Computed values

| formula | space group | method | theoretical bandgap [eV] |
|---|---|---|---|
| Ag2ZnSiSeS3 | Cm, no. 8 | HSE | 2.05 |